First-principles data

trigonal Na2(NH3)2B12H12(10-10) slab in P-3m1, top layer H, then H and NaN / r²SCAN+rVV10 / scalar surface stress ½ Tr f (positive if tensile) 0.0 N/m
TiCrC2 in P63/mmc / r2SCAN meta-GGA / distance between the nearest chromium and carbon atoms 2.05 angstrom / distance between the nearest titanium and carbon atoms 2.13 angstrom
half-Heusler titanium cobalt antimonide, carbon on the antimony site / r²SCAN with HSE06 band edges / ZPL position for electron capture by a center of charge 0 0.92 eV / Franck-Condon shift d_FC for capture of an electron by a center of charge 0 0.36 eV / average phonon energy for electron capture in charge state 0 23 meV / HR factor S, lower limit (e⁻ capture, charge state 0) 15.6 / classical electron capture barrier ΔE_b (initial charge 0) 0.21 eV / emission maximum assuming radiative electron capture by a center of charge 0 0.56 eV
tetragonal Ba3Sc2Cr2As2O5 in I4/mmm / r2SCAN meta-GGA / average volume per atom 17.9 Å3/atom